Calculated properties

Crystal & Symmetry & Case & Functional & Remark & Result & experimental value \\
\hline
Mg₅Rh₆Bi & C2/m & - & LDA & - & density of states within about 0.4 eV of the Fermi level 0.400 states/eV per atom & - \\
Ta₂Se₃S₃ & Pm & - & r²SCAN+rVV10 & - & density of states within about 0.4 eV of the Fermi level 0.174 states/eV per atom & - \\
HfZrI₄Cl₂ & C2 & - & r²SCAN+D3(BJ) & doubtful & density of states within about 0.4 eV of the Fermi level 0.431 states/eV per atom & - \\
SnNbVS₆ & P3m1 & P(S) (site 5 of 6), doped with 16.7% phosphorus & r²SCAN+rVV10 & - & density of states within about 0.4 eV of the Fermi level 0.349 states/eV per atom; spin polarisation near the Fermi level 59.95 %; net spin moment of the cell 1.045 μB; largest spin moment on one atom 1.299 μB & - \\
tantalum diselenide & P6̄m2 & Bi(Se) (site 3 of 4), 1/24 substitution & vdW-DF3-opt2 & - & density of states within about 0.4 eV of the Fermi level 0.697 states/eV per atom & - \\
Ta₂NiAl₃ & R3̄m & Ag(Ni), 1/4 substitution & PBEsol & - & density of states within about 0.4 eV of the Fermi level 0.487 states/eV per atom & - \\
L12-ordered CoPt₃ & - & Hf(Pt), 1/24 substitution & HSE06 & - & density of states within about 0.4 eV of the Fermi level 0.487 states/eV per atom; spin polarisation near the Fermi level -6.35 %; largest spin moment on one atom 2.513 μB & - \\
Ca₂PtAu & Fm3̄m & Nᵢ⁰, cell size N_atoms = 32 & PBEsol & - & density of states within about 0.4 eV of the Fermi level 0.408 states/eV per atom & - \\
V₂MoRu₃ & P4/mmm & v(Ru)⁰ (14-fold site), cell size N_atoms = 24 & r²SCAN+SOC & - & density of states within about 0.4 eV of the Fermi level 0.898 states/eV per atom & - \\
LaAu₆ & C2/c & La(Au)⁰ (site 2 of 3), cell size N_atoms = 28 & PBEsol & - & density of states within about 0.4 eV of the Fermi level 0.384 states/eV per atom & - \\
Ti₄BiN₂S & P6̄m2 & Sn(Ti) (site 1 of 2), 1/16 substitution & PBEsol & - & density of states within about 0.4 eV of the Fermi level 0.549 states/eV per atom & - \\
ditantalum silicide & I4/mcm & vanadium substituting for silicon, 1/8 substitution & HSE06 & - & density of states within about 0.4 eV of the Fermi level 0.468 states/eV per atom & - \\
CoFe & R3̄m & - & rSCAN & - & density of states within about 0.4 eV of the Fermi level 0.347 states/eV per atom; spin polarisation near the Fermi level -27.25 %; largest spin moment on one atom 3.161 μB & Fe0.5Co0.5 (B2, Pm-3m): ordered moment = 3 μB (for Fe, ordered alloy, approximate value, polarised neutron diffraction) \\
V₃Mo₅N₈ & P2/m & neutral vanadium-on-molybdenum antisite defect (site 1 of 4), cell size N_atoms = 32 & r²SCAN+rVV10 & - & density of states within about 0.4 eV of the Fermi level 0.323 states/eV per atom & - \\
Mn₃CrAl₄B₄ & Cm & - & HSE06 & - & density of states within about 0.4 eV of the Fermi level 0.209 states/eV per atom; energy of mixing from MnAlB and CrAlB in the Cmmm structure -3.397 meV/atom & - \\
TlMnVCl₆ & P312 & Cuᵢ⁰, cell size N_atoms = 27 & HSE06 & - & density of states within about 0.4 eV of the Fermi level 0.171 states/eV per atom; spin polarisation near the Fermi level 100 %; net spin moment of the cell 22 μB; largest spin moment on one atom 4.582 μB & - \\
TiIrP & Pnma & - & PBEsol & - & density of states within about 0.4 eV of the Fermi level 0.395 states/eV per atom & - \\
PtNiCu2 & I4/mmm & Fe substituting for Ni, 1 in 8 & r2SCAN & doubtful & density of states within about 0.4 eV of the Fermi level 0.975 states/eV per atom; spin polarisation near the Fermi level -21.73 %; net spin moment of the cell 5.493 μB; largest spin moment on one atom 3.425 μB & - \\
Sc₂MnPt₉ & P4/mmm & Nᵢ⁰, cell size N_atoms = 24 & PBEsol & - & density of states within about 0.4 eV of the Fermi level 0.624 states/eV per atom; spin polarisation near the Fermi level 17.97 %; net spin moment of the cell 8.635 μB; largest spin moment on one atom 3.811 μB & - \\
Te₃P₄ & C2/m & - & LDA & - & density of states within about 0.4 eV of the Fermi level 0.267 states/eV per atom & - \\
HfSnS2Te2 & P-3m1 & neutral Sn-on-Hf antisite, 24-atom cell & LDA & - & density of states within about 0.4 eV of the Fermi level 0.271 states/eV per atom & - \\
CuGaAl & P4/nmm & Cu(Al)⁰, cell size N_atoms = 24 & HSE06 & - & density of states within about 0.4 eV of the Fermi level 0.257 states/eV per atom & - \\
CaTi2O4 & Cmcm & Pt substituting for Ca, 1 in 6 & r2SCAN & - & density of states within about 0.4 eV of the Fermi level 0.378 states/eV per atom & - \\
NbW₃Se₅Te₃ & P3m1 & Br(Se) (site 3 of 5), 1/15 substitution & HSE12s & - & density of states within about 0.4 eV of the Fermi level 0.346 states/eV per atom & - \\